Calculated properties

DFT-LDA run on Co₄PtNi (No. 191) (remark: doubtful) finished: magnetocrystalline anisotropy (positive for an easy axis) = -0.509 meV/atom, magnetocrystalline anisotropy per volume (positive for an easy axis) = -7.367 MJ/m³
DFT-LDA run on Cr2P (Fm-3m) (remark: doubtful) finished: magnetocrystalline anisotropy (positive for an easy axis) = 0.000 meV/atom, magnetocrystalline anisotropy per volume (positive for an easy axis) = 0.000 MJ/m³, orbital moment of the most magnetic element = 0.002 μB
DFT-LDA run on LaZrMn₄ (No. 216), superlattice, 1/1 stacking (remark: doubtful) finished: magnetocrystalline anisotropy (positive for an easy axis) = 0.000 meV/atom, magnetocrystalline anisotropy per volume (positive for an easy axis) = 0.000 MJ/m³, orbital moment of the most magnetic element = -0.014 μB
GGA-PBEsol run on MgFePt2 (Pmmm) (remark: doubtful) finished: magnetocrystalline anisotropy (positive for an easy axis) = 0.226 meV/atom, magnetocrystalline anisotropy per volume (positive for an easy axis) = 2.512 MJ/m³
DFT-LDA run on Mn₂Co₂SiGe (No. 187), superlattice, 1/1 stacking finished: magnetocrystalline anisotropy (positive for an easy axis) = -0.017 meV/atom, magnetocrystalline anisotropy per volume (positive for an easy axis) = -0.245 MJ/m³, orbital moment of the most magnetic element = 0.015 μB, Poisson's ratio (Hill average) = 0.335, longitudinal speed of sound in a polycrystal = 6.429 km/s, transverse speed of sound in a polycrystal = 3.199 km/s
GGA-PBEsol run on FeCoPt₂Ni₂ (No. 187), superlattice, 1/1 stacking (remark: doubtful) finished: magnetocrystalline anisotropy (positive for an easy axis) = -2.253 meV/atom, magnetocrystalline anisotropy per volume (positive for an easy axis) = -29.27 MJ/m³
GGA-PBEsol run on FeIr2Co (P4/mmm) (remark: doubtful) finished: magnetocrystalline anisotropy (positive for an easy axis) = -0.652 meV/atom, magnetocrystalline anisotropy per volume (positive for an easy axis) = -8.474 MJ/m³